compound	system	theory	remark	result
amorphous-phase Ga2O3	Ga atom (bonded to 5 O; 3.55 Å from the defect) at interstitial H (charge -1; as H on metal; nearest metals Ga at 1.5 Å, Ga at 2.3 Å, Ga at 3.0 Å, Ga at 3.4 Å and Ga at 3.5 Å)	r2SCAN	such values missed their lab check; a learned potential made the glass; usually not the lowest form at this charge; includes a lasting rearrangement of the glass	C_Q(⁷¹Ga) 20.2 MHz; η (EFG) 0.10
reduced-density amorphous InGaZnO4 (ρ = 4.75 g cm⁻³)	Ga atom (bonded to 4 O; 2.04 Å from the defect) at an O vacancy (charge +2; the missing O was bonded to 2 In and 1 Ga; nearest metals Ga at 2.0 Å, In at 2.4 Å, Zn at 2.8 Å, Ga at 2.8 Å and In at 2.8 Å)	LAK on r²SCAN geometries	such values missed their lab check; a learned potential made the glass; includes a lasting rearrangement of the glass	C_Q(⁷¹Ga) -10.0 MHz